trifluoroacetylacetone (enol) adsorbed on α-cristobalite SiO2(101) with 4.9 single silanols per nm², undissociated, 0.61 molecules/nm² by r²SCAN+rVV10 → surface preparation energy (distortion to the adsorption geometry) 0.17 eV, distortion energy of the adsorbate, E<sub>dist</sub>,ads 0.04 eV, adsorbate-surface interaction energy relative to the deformed fragments -1.12 eV, nonlocal dispersion contribution to the adsorption energy -0.38 eV
Si<sub>2</sub>Cl<sub>6</sub> adsorbed on a bare TiSi<sub>2</sub> (C54) (001) slab, undissociated, 0.64 molecules/nm² by r²SCAN+rVV10 (remark: partly dissociated, with a bond stretched by over 18%; the thin slab distorts; the surface is metastable, as it has a lower form; at best metastable, as a reacted form is lower in r2SCAN+rVV10; a bond of the surface opens) → surface preparation energy (distortion to the adsorption geometry) 0.41 eV, distortion energy of the adsorbate, E<sub>dist</sub>,ads 4.26 eV, adsorbate-surface interaction energy relative to the deformed fragments -7.27 eV, nonlocal dispersion contribution to the adsorption energy -0.71 eV
benzotriazole adsorbed on bare Ir(111), coverage 0.98 per nm², intact by r²SCAN+rVV10 → surface preparation energy (distortion to the adsorption geometry) 0.54 eV, distortion energy of the adsorbate, E<sub>dist</sub>,ads 2.42 eV, adsorbate-surface interaction energy relative to the deformed fragments -5.27 eV, nonlocal dispersion contribution to the adsorption energy -1.02 eV
In(acac)3 adsorbed on hydroxylated wurtzite ZnO(0001), with 5.6 bridging OH per nm², undissociated, 0.69 molecules/nm² by r²SCAN+rVV10 (remark: partly dissociated, with a bond stretched by over 18%; the slab has an unscreened polarization field; a bond of the surface opens) → surface preparation energy (distortion to the adsorption geometry) 1.50 eV, distortion energy of the adsorbate, E<sub>dist</sub>,ads 2.23 eV, adsorbate-surface interaction energy relative to the deformed fragments -5.88 eV, nonlocal dispersion contribution to the adsorption energy -1.12 eV
CrCp2 adsorbed on hydroxylated α-Al2O3(0001), with 15.3 bridging OH per nm², undissociated, 0.73 molecules/nm² by r²SCAN+rVV10 → surface preparation energy (distortion to the adsorption geometry) 0.02 eV, distortion energy of the adsorbate, E<sub>dist</sub>,ads 0.01 eV, adsorbate-surface interaction energy relative to the deformed fragments -0.82 eV, nonlocal dispersion contribution to the adsorption energy -0.43 eV
SiH4 adsorbed on Si(100)-(2×1), with one NH2 and one H on each dimer, and every NH2 on the same side of the row, coverage 0.85 per nm², intact by r²SCAN+rVV10 → surface preparation energy (distortion to the adsorption geometry) 0.01 eV, distortion energy of the adsorbate, E<sub>dist</sub>,ads 0.00 eV, adsorbate-surface interaction energy relative to the deformed fragments -0.21 eV, nonlocal dispersion contribution to the adsorption energy -0.14 eV, change in zero-point energy upon adsorption 0.04 eV, highest harmonic vibrational frequency of the adsorbate 2249 cm⁻¹
aniline adsorbed on bare anatase TiO2(101), undissociated, 0.86 molecules/nm² by r²SCAN+rVV10 → surface preparation energy (distortion to the adsorption geometry) 0.24 eV, distortion energy of the adsorbate, E<sub>dist</sub>,ads 0.04 eV, adsorbate-surface interaction energy relative to the deformed fragments -1.74 eV, nonlocal dispersion contribution to the adsorption energy -0.43 eV
AlCl3 adsorbed on Ge(111), with one H on each top Ge atom, coverage 0.80 per nm², intact by r²SCAN+rVV10 → surface preparation energy (distortion to the adsorption geometry) 0.10 eV, distortion energy of the adsorbate, E<sub>dist</sub>,ads 0.18 eV, adsorbate-surface interaction energy relative to the deformed fragments -1.00 eV, nonlocal dispersion contribution to the adsorption energy -0.26 eV, change in zero-point energy upon adsorption 0.01 eV, highest harmonic vibrational frequency of the adsorbate 572 cm⁻¹
Cr(CO)<sub>6</sub> adsorbate on a clean TiN(100) substrate, undissociated, 0.86 molecules/nm² by r²SCAN+rVV10 → surface preparation energy (distortion to the adsorption geometry) 0.90 eV, distortion energy of the adsorbate, E<sub>dist</sub>,ads 2.04 eV, adsorbate-surface interaction energy relative to the deformed fragments -4.70 eV, nonlocal dispersion contribution to the adsorption energy -0.71 eV
VOCl<sub>3</sub>/Cu(111), clean surface, undissociated, 1.14 molecules/nm² by r²SCAN+rVV10 → surface preparation energy (distortion to the adsorption geometry) 0.09 eV, distortion energy of the adsorbate, E<sub>dist</sub>,ads 2.41 eV, adsorbate-surface interaction energy relative to the deformed fragments -4.35 eV, nonlocal dispersion contribution to the adsorption energy -0.57 eV, change in zero-point energy upon adsorption -0.02 eV, highest harmonic vibrational frequency of the adsorbate 922 cm⁻¹
pyridine adsorbed on bare monoclinic HfO2(001), undissociated, 0.95 molecules/nm² by r²SCAN+rVV10 (remark: the surface is metastable, as it has a lower form; a bond of the surface opens) → surface preparation energy (distortion to the adsorption geometry) 0.37 eV, distortion energy of the adsorbate, E<sub>dist</sub>,ads 0.03 eV, adsorbate-surface interaction energy relative to the deformed fragments -2.57 eV, nonlocal dispersion contribution to the adsorption energy -0.39 eV
H<sub>2</sub>O<sub>2</sub> on amorphous Si<sub>3</sub>N<sub>4</sub> bearing NH<sub>2</sub> and NH at 4.3 and 4.3 per nm², respectively, undissociated, 0.86 molecules/nm² by r²SCAN+rVV10 (remark: one small patch, and a learned potential made the glass; the surface is metastable, as it has a lower form) → surface preparation energy (distortion to the adsorption geometry) 0.12 eV, distortion energy of the adsorbate, E<sub>dist</sub>,ads 0.16 eV, adsorbate-surface interaction energy relative to the deformed fragments -1.32 eV, nonlocal dispersion contribution to the adsorption energy -0.20 eV, change in zero-point energy upon adsorption 0.07 eV, highest harmonic vibrational frequency of the adsorbate 3343 cm⁻¹
AsH3 adsorbed on bare NiAl(110), coverage 1.08 per nm², intact by r²SCAN+rVV10 (remark: at best metastable, as a reacted form is lower in r2SCAN+rVV10) → surface preparation energy (distortion to the adsorption geometry) 0.20 eV, distortion energy of the adsorbate, E<sub>dist</sub>,ads 0.05 eV, adsorbate-surface interaction energy relative to the deformed fragments -1.00 eV, nonlocal dispersion contribution to the adsorption energy -0.21 eV, change in zero-point energy upon adsorption 0.06 eV, highest harmonic vibrational frequency of the adsorbate 2182 cm⁻¹
benzotriazole adsorbed on bare Ru(0001), coverage 0.99 per nm², intact by r²SCAN+rVV10 → surface preparation energy (distortion to the adsorption geometry) 0.35 eV, distortion energy of the adsorbate, E<sub>dist</sub>,ads 2.18 eV, adsorbate-surface interaction energy relative to the deformed fragments -5.65 eV, nonlocal dispersion contribution to the adsorption energy -1.00 eV
ZrCp(NMe2)3 adsorbed on bare amorphous InGaZnO4, undissociated, 0.86 molecules/nm² by r²SCAN+rVV10 (remark: one small patch, and a learned potential made the glass; at best metastable, as a reacted form is lower in r2SCAN+rVV10) → surface preparation energy (distortion to the adsorption geometry) 1.52 eV, distortion energy of the adsorbate, E<sub>dist</sub>,ads 1.93 eV, adsorbate-surface interaction energy relative to the deformed fragments -7.13 eV, nonlocal dispersion contribution to the adsorption energy -1.01 eV
RuO4 adsorbed on Si0.5Ge0.5(100)-(2×1), with one Cl on each dimer atom, coverage 0.82 per nm², intact by r²SCAN+rVV10 (remark: one random arrangement of the alloy; at best metastable, as a reacted form is lower in r2SCAN+rVV10; a bond of the surface opens) → surface preparation energy (distortion to the adsorption geometry) 2.71 eV, distortion energy of the adsorbate, E<sub>dist</sub>,ads 3.36 eV, adsorbate-surface interaction energy relative to the deformed fragments -8.10 eV, nonlocal dispersion contribution to the adsorption energy -0.37 eV, change in zero-point energy upon adsorption 0.03 eV, highest harmonic vibrational frequency of the adsorbate 996 cm⁻¹
OH on fluorinated bixbyite Y<sub>2</sub>O<sub>3</sub>(111) (3.1 bridging F/nm²), undissociated, 0.52 molecules/nm² by r²SCAN+rVV10 (remark: the gap nearly closes, so it's sensitive to the cell and method; a bond of the surface opens) → surface preparation energy (distortion to the adsorption geometry) 1.94 eV, distortion energy of the adsorbate, E<sub>dist</sub>,ads 0.01 eV, adsorbate-surface interaction energy relative to the deformed fragments -3.92 eV, nonlocal dispersion contribution to the adsorption energy -0.10 eV, change in zero-point energy upon adsorption 0.12 eV, highest harmonic vibrational frequency of the adsorbate 3855 cm⁻¹
AlCl3 adsorbed on the clean RuAl(110) surface, undissociated, 1.00 molecules/nm² by r²SCAN+rVV10 (remark: at best metastable, as a reacted form is lower in r2SCAN+rVV10) → surface preparation energy (distortion to the adsorption geometry) 0.23 eV, distortion energy of the adsorbate, E<sub>dist</sub>,ads 0.90 eV, adsorbate-surface interaction energy relative to the deformed fragments -3.71 eV, nonlocal dispersion contribution to the adsorption energy -0.47 eV, change in zero-point energy upon adsorption 0.01 eV, highest harmonic vibrational frequency of the adsorbate 471 cm⁻¹
CO adsorbed on 4H-SiC(0001), with one OH on each top Si atom, coverage 1.02 per nm², intact by r²SCAN+rVV10 (remark: an idealized termination) → surface preparation energy (distortion to the adsorption geometry) 0.01 eV, distortion energy of the adsorbate, E<sub>dist</sub>,ads 0.00 eV, adsorbate-surface interaction energy relative to the deformed fragments -0.15 eV, nonlocal dispersion contribution to the adsorption energy -0.09 eV, change in zero-point energy upon adsorption 0.02 eV, highest harmonic vibrational frequency of the adsorbate 2190 cm⁻¹
SiH3(NMe2) adsorbed on bare Cu2O(111), undissociated, 0.81 molecules/nm² by r²SCAN+rVV10 (remark: at best metastable, as a reacted form is lower in r2SCAN+rVV10) → surface preparation energy (distortion to the adsorption geometry) 0.56 eV, distortion energy of the adsorbate, E<sub>dist</sub>,ads 0.21 eV, adsorbate-surface interaction energy relative to the deformed fragments -2.44 eV, nonlocal dispersion contribution to the adsorption energy -0.43 eV
Ti(OiPr)4 adsorbed on bare W(110), undissociated, 0.67 molecules/nm² by r²SCAN+rVV10 → surface preparation energy (distortion to the adsorption geometry) 0.57 eV, distortion energy of the adsorbate, E<sub>dist</sub>,ads 4.14 eV, adsorbate-surface interaction energy relative to the deformed fragments -8.57 eV, nonlocal dispersion contribution to the adsorption energy -1.52 eV
EtSH adsorbed on θ-TaN(0001), with a full layer of NH in the places of the next N, undissociated, 1.12 molecules/nm² by r²SCAN+rVV10 (remark: an idealized termination) → surface preparation energy (distortion to the adsorption geometry) 0.03 eV, distortion energy of the adsorbate, E<sub>dist</sub>,ads 0.01 eV, adsorbate-surface interaction energy relative to the deformed fragments -0.47 eV, nonlocal dispersion contribution to the adsorption energy -0.29 eV
TaF5 adsorbed on bare Rh(111), coverage 1.01 per nm², intact by r²SCAN+rVV10 → surface preparation energy (distortion to the adsorption geometry) 0.05 eV, distortion energy of the adsorbate, E<sub>dist</sub>,ads 1.53 eV, adsorbate-surface interaction energy relative to the deformed fragments -2.75 eV, nonlocal dispersion contribution to the adsorption energy -0.49 eV, change in zero-point energy upon adsorption -0.01 eV, highest harmonic vibrational frequency of the adsorbate 671 cm⁻¹
AlMe2Cl on the (110) face of bare Ta, undissociated, 0.81 molecules/nm² by r²SCAN+rVV10 (remark: at best metastable, as a reacted form is lower in r2SCAN+rVV10) → surface preparation energy (distortion to the adsorption geometry) 0.37 eV, distortion energy of the adsorbate, E<sub>dist</sub>,ads 1.69 eV, adsorbate-surface interaction energy relative to the deformed fragments -4.44 eV, nonlocal dispersion contribution to the adsorption energy -0.46 eV